First-principles data

PBEsol+DMFT run on beta-Ga2Se3 in Cc, Cu substituting for Ga (site 2 of 2), 1 in 12 finished: highest long-lived on-site d-electron moment in the paramagnetic (PM) phase = 0.006 μB, largest instantaneous d-shell magnetic moment = 0.235 μB